amorphous multicomponent oxide with In, Ga and Zn cations in a mole ratio of 1:2:1, O atom (bonded to 3 In and 1 Ga; 3.17 Å from the defect) at interstitial H (charge -1; as H on metal; nearest metals Zn at 1.7 Å, In at 2.0 Å, In at 2.6 Å, Zn at 3.0 Å and Ga at 3.1 Å) / LAK on r2SCAN geometries (remark: such values missed their lab check; a learned potential made the glass; usually not the lowest form at this charge) / quadrupole coupling C_Q of ¹⁷O 2.03 MHz
InSb-I, Ga incorporated on the In sublattice / r2SCAN+rVV10 / Bader charge of the Ga atom (defect charge 0) 0.41 e
reaction Si(CH3)3(N(C(CH3)(NCH(CH3)2))(CH(CH3)2))* → iPr-amd* + Si(CH3)3* on Cu(111), iPr-amd: N,N'-diisopropylacetamidinate / optB88-vdW//rev-vdW-DF2 (remark: not checked against measurements) / reaction energy (each species adsorbed separately) -0.07 eV
gas-phase reaction LuI3 → LuI2 + I / PBE0-D3(BJ) (remark: not checked against measurements) / bond dissociation enthalpy at 298 K 362.7 kJ/mol / reaction entropy at 298 K and 1 bar 139 J/(mol K)
IrSi (space group Pnma), H trapped at a vacancy of Si, H next to 2 Ir / PBEsol on rescaled r2SCAN geometries (remark: not checked against measurements) / binding energy of interstitial H to the vacancy (positive if they attract, without zero-point energy) 1.15 eV / binding energy of interstitial H to the vacancy (positive if they attract, with zero-point energy from r2SCAN) 1.07 eV
Ti3SiC2 (space group P6_3/mmc, #194), Ru incorporated on the Ti sublattice, lowest-energy inequivalent site / DFT (r2SCAN) (remark: not checked against measurements) / solution energy (against bulk Ru and bulk Ti) 1.99 eV
gas-phase DEA pathway of SnCl3(OAc) with SnCl3⁻ as the ionic fragment and OAc as the neutral fragment / B2GP-PLYP-D3(BJ)//ωB97X-D3(BJ) (remark: not checked against measurements) / thermochemical threshold energy at 0 K -0.54 eV
underdense amorphous InGaZnO4 of density 5.24 g/cm³, In atom (neighbours O at 2.10, 2.15, 2.18, 2.26 and 2.30 Å; H at 1.86 Å; nearest metal Ga at 3.00 Å; 1.86 Å from the defect) at interstitial H (charge -1; as H on metal; nearest metals In at 1.9 Å, In at 2.1 Å, Ga at 3.1 Å, Ga at 3.1 Å and Zn at 3.4 Å) / DFT (r2SCAN) (remark: such values missed their lab check, which had only other elements; a learned potential made the glass; usually not the lowest form at this charge) / quadrupole coupling C_Q of ¹¹⁵In 234 MHz / field-gradient asymmetry η 0.12